PtSnS4 (P3m1, #156), -3% biaxial strain in the (0001) plane, other dimensions held | rev-vdW-DF2 | me* 0.53 m_e
CdBe4S3Te2 (Imm2), +1.12% shear strain between [001] and [100] | HLE16 (remark: doubtful) | me* 0.50 m_e
Ta2LuYN4O2 (Fmm2, #42), on the lattice of LaLuTa2N4O2 | r²SCAN | me* 0.50 m_e
BaTiO3 (Amm2), +1.8% shear strain between [001] and [010] | GGA-PBEsol | me* 0.66 m_e; vs observed: unstrained BaTiO3 (P4mm): electron mass 6.5 m_e
1T-HfSe2 (P-3m1, #164) | rev-vdW-DF2 | me* 0.42 m_e
InScNa2Cl6 (R3, #146), +1.5% uniaxial strain along [1-100] | GGA-PBEsol (remark: doubtful) | me* 4.90 m_e
PbSr2B3P3O15 (C2, #5), +2% uniaxial strain along [100] | r²SCAN (remark: doubtful) | me* 2.76 m_e
Ac2O3 (P-3m1, #164), -3% biaxial strain in the (0001) plane, other dimensions held | OFR2 | me* 0.90 m_e